Compound, System, Method, Remark, Quadrupole coupling C_Q of ²H [MHz], Field-gradient asymmetry η
amorphous indium-zinc oxide (1:2 In:Zn), "H atom (neighbours Zn at 1.68 Å (which has 3 O), Zn at 1.74 Å (4 O), In at 1.95 Å (3 O); nearest O at 2.49 and 2.65 Å) at an O vacancy with two H 4.1 and 4.2 Å away (charge 0; as two H on metals; the missing O was bonded to 4 In; the metals nearest to the vacant site are In at 2.3 Å, In at 2.6 Å, In at 2.6 Å, In at 2.8 Å and Zn at 3.0 Å)", HSE06 on r2SCAN geometries, "such values missed their lab check, which had only other elements; a learned potential made the glass", -0.058, 0.21